First-principles data

## hydroxylated α-cristobalite SiO2(101) with 4.9 single silanols per nm², reaction O-Sb(OEt)2* + Sb(SiMe3)3 → O-Sb(OEt)(Sb(SiMe3)2)* + SiMe3(OEt) (ligand swap with a co-reactant; following O-H* + Sb(OEt)3 → O-Sb(OEt)2* + EtOH; the grafted Sb is bonded to one O of the surface), 1.63 nm² surface cell
r2SCAN+rVV10 results
remark: not checked against measurements; includes a rearrangement after desorption
desorption energy of the gaseous product: -0.15 eV

## β-Si3N4(0001) slab with 6.0 NH2 and 6.0 NH surface sites per nm², reaction Si-N-H* + Ti(NMe2)4 → Si-N-Ti(NMe2)3* + HNMe2 (next cycle's ligand exchange; following N-H* + SiCl4 → N-SiCl3* + HCl and then N-SiCl3* + NH3 → N-SiCl2(NH2)* + HCl and then N-SiCl2(NH2)* + NH3 → N-SiCl(NH2)2* + HCl and then N-SiCl(NH2)2* + NH3 → N-Si(NH2)3* + HCl; the grafted Si is bonded to one NH of the surface), 1.50 nm² supercell
HSE06-D3(BJ)//r2SCAN+rVV10 results
remark: not checked against measurements; includes a rearrangement after desorption
desorption energy of the gaseous product: -0.27 eV

## Si(100)-(2×1):Cl with one Cl per dimer atom, etch step (*Si)2(*SiCl)Si• + Cl2(g) → (*Si)2(*SiCl)SiCl + Cl(g) (the dangling bond taking Cl from Cl2), 1.18 nm² surface cell
rev-vdW-DF2//r2SCAN+rVV10 results
remark: not checked against measurements; a state is metallic, and so sensitive to the k-mesh; the by-product is still bonded
desorption energy of the gaseous product: 1.38 eV